Simulation summary

Within r2SCAN, OSr(210) in Fm-3m (16.2 Å thick slab, stepped cut, 5.16 × 11.54 Å surface cell) (remark: may depend on the slab's thickness; may be a surface state) is found to have a binding energy of the highest occupied state relative to the vacuum level of 3.70 eV.
Within r2SCAN, (10-10) cleavage with Mn replacing Al atoms at the fracture plane in AlN in P6<sub>3</sub>mc (WZ structure, 1 Mn per 4 primitive 2D cells (1.62 per nm²), cell charge q = 0, cut where the layer spacing is 1.79 Å, Al and N outermost on each face, Mn on the cleaved face after relaxation) (remark: may depend on the slab's thickness; may be a surface state) is found to have an ionization energy from the highest occupied level of the Mn-containing surface of 4.83 eV.
O<sub>2</sub>Ti(001) in I4<sub>1</sub>/amd (anatase structure, 19.2 Å slab, relaxed in the 1×1 cell, cut between atomic planes 1.58 Å apart, with O outermost on both sides) was studied in r2SCAN (remark: may be a surface state), where its binding energy of the highest occupied state relative to the vacuum level equals 6.84 eV.
MgO(111) in Fm-3m (17.0 Å slab with stepped termination, surface cell a = 5.93 Å, b = 5.93 Å, γ = 60°) was studied in r2SCAN (remark: may depend on the slab's thickness; may be a surface state), where its ionization potential, lower of its 2 distinct values equals 3.84 eV and its ionization potential, higher of its 2 distinct values equals 6.46 eV.
The (211) surface of SrF2 in Fm-3m (fluorite-type structure, 15.4 Å slab, relaxed in the 1×1 cell, cut between atomic planes 1.18 Å apart, with Sr and F outermost on both sides) was studied in r2SCAN (remark: the clean faces are a reconstruction, which may need heat to form; may be a surface state), where its binding energy of the highest occupied state relative to the vacuum level equals 7.88 eV.